Crystal; Symmetry; Case; Theory; Remark; Result
Zr4CN3; P-1; neutral C-on-N antisite (site 3 of 3), 32-atom cell, from the pure elements; PET-MAD-S 1.6 (machine-learned potential); -; defect formation enthalpy ΔHf 1.5 eV
C3 N3 Nb2 W4; P3m1; tantalum substitutional on niobium (Ta(Nb)) (next to 6 C), 16.7% Ta; DFT (PBEsol); -; mean density of states in a window of roughly ±0.4 eV centred on EF 0.271 states/eV per atom
Ge3 Ru4 V1; I4/mmm; (100) face, 6.3 Å film; HSE06 hybrid DFT; -; theoretical band gap 0.0 eV
Al2 Pd1; Fm3̄m; ruthenium substitutional on palladium (Ru(Pd)), 1 in 16; r²SCAN+SOC; -; mean density of states in a window of roughly ±0.4 eV centred on EF 0.360 states/eV per atom
Ca3 Cu1 Pd1; P2₁/m; (010) face, 4.2 Å film; r2SCAN meta-GGA; -; mean density of states in a window of roughly ±0.2 eV centred on EF 0.627 states/eV per atom
PoSe3; Im-3m; (001) surface, 8.8 Å film; DFT (PBEsol); -; surface energy per unit area 0.3 J/m2
Fe3 Ni1; Immm; -; r2SCAN meta-GGA; -; theoretical band gap 0.0 eV
Mg1 Rh1 Zn1 Zr1; F4̄3m; (110) face, 4.5 Å film; r2SCAN meta-GGA; -; surface energy per unit area 1.5 J/m2
Ag4 Ge1 S6 Si1; P2₁; -; r2SCAN meta-GGA; -; "mass per unit volume 4.601 g/cm3; average nearest-neighbor distance ⟨dNN⟩ 2.284 Å; cell parameter a 6.659 Å; lattice constant b 6.681 Å; lattice parameter c 11.76 Å; cell angle beta (conventional cell) 91.88 °"
Be1 P2; P2₁/c; (001) face, 10.3 Å film; HLE17; -; electron affinity (EA) 5.9 eV
Ge7 Si3; I4̄m2; antimony substitutional on germanium (Sb(Ge)) (site 3 of 4), 1 in 21; r2SCAN meta-GGA; -; "theoretical widest DOS gap near the Fermi level EF 0.670 eV; theoretical E_gap (HOMO-LUMO) 0.000 eV"
Al1 Ge1 La1 O5; C2/c; fluorine substitutional on oxygen (F(O)) (3-fold site), 1 in 20; SevenNet-0 (machine-learned potential); -; energy of substitution -0.5 eV
Bi3SbO2S4; Cm; -; HSE06 hybrid DFT; -; median optical transition energy 4.428 eV
Mo1 O3; P1; neutral molybdenum vacancy (V(Mo)) (site 2 of 4), 32-atom cell, Mo-rich; DFT (PBEsol); -; defect formation enthalpy ΔHf 10.6 eV
V4Cr; R-3m; (10-11) surface, 10.3 Å film; SevenNet-0 (machine-learned potential); -; surface energy per unit area 3.1 J/m2
Fe4 Ge1; -; slab model of the (110) surface, about 9 Å thick, with Os for the outermost Fe; DFT (PBEsol); -; "average nearest-neighbor distance ⟨dNN⟩ 2.437 Å; thickness between the outermost atoms 7.653 Å; distance from a substituted site to the nearest host atom in the film 2.450 Å"
In2Si2O7; Fd-3m; Cr substituting for Si, 1 in 8; HISS; -; "theoretical E_gap (HOMO-LUMO) 3.295 eV; total spin moment ms of the cell 2 Bohr magnetons; largest local magnetic moment (spin contribution) 1.779 Bohr magnetons"
B4 Fe1 Nb1; P6/mmm; ruthenium substitutional on iron (Ru(Fe)), 1 in 4; DFT (PBEsol); -; "cell parameter a 3.092 Å; lattice parameter c 5.973 Å; average nearest-neighbor distance at the 12-coordinate dopant site 2.270 Å; ΔV/V (per-atom volumes) 3.393 %"
theta-Al₂O₃; -; hydrogen substitutional on oxygen (H(O)) (site 1 of 3), 4.17% H; HSE06 hybrid DFT; -; "cell parameter a 11.81 Å; lattice constant b 2.904 Å; lattice parameter c 5.672 Å; average nearest-neighbor distance at the 3-coordinate dopant site 1.901 Å; ΔV/V (per-atom volumes) 0.817 %"
C3 P1 Zr4; R3̄m; -; DFT (PBEsol); -; frequency of the lowest Γ-point optical mode (negative values denote imaginary frequencies) 121.6 1/cm
Ca3Ni2Ga3; P-1; -; DFT (PBEsol); -; mean density of states in a window of roughly ±0.4 eV centred on EF 0.513 states/eV per atom
BaZn2O3; Immm; -; DFT (PBEsol); -; ΔEf -1.9 eV per atom
HfTeSe4; C2/m; sheet, 1 layer; optB88-vdW; -; theoretical band gap 1.1 eV
Ba2 S1 Se3; P1; arsenic substitutional on selenium (As(Se)) (site 2 of 3), 1 in 18; HSE06 hybrid DFT; -; energy of substitution 1.4 eV
Al3 Pt2; P3̄m1; sodium substitutional on aluminum (Na(Al)) (6-fold site), 1 in 18; r²SCAN-L; doubtful: it includes the strain energy of another functional's geometry; energy of substitution 1.7 eV
Mg3BN3; P4/mmm; (110) surface, 4.4 Å film; optB88-vdW; -; E_vac − E_VBM 4.4 eV
Er1 Ge1 Ti1; -; slab model of the (001) surface, about 8 Å thick, with La for the outermost Er; DFT (PBEsol); -; "average nearest-neighbor distance ⟨dNN⟩ 2.796 Å; thickness between the outermost atoms 5.659 Å; distance from a substituted site to the nearest host atom in the film 3.016 Å"
Rh8 Ti1; I4/mmm; -; N12; doubtful: it includes the strain energy of another functional's geometry; ΔEf -0.2 eV per atom
Co1 Mn2 O6; P3̄1m; -; rVV10; -; "mean density of states in a window of roughly ±0.2 eV centred on EF 0.284 states/eV per atom; electron spin polarization in an energy window around EF 99.48 %; largest local magnetic moment (spin contribution) 2.494 Bohr magnetons"
L12 Fe₃Al; -; -; SevenNet-l3i5 (machine-learned potential); -; average volume per atom 12 Å³ per atom
AgRh5Se8; F-43m; Te substituting for Se (next to 4 Rh), 3.12% Te; HSE06 hybrid DFT; -; mean density of states in a window of roughly ±0.4 eV centred on EF 0.347 states/eV per atom
Pd2Te3; R-3c; (10-11) surface, 5.8 Å film; HISS; -; work function 5.1 eV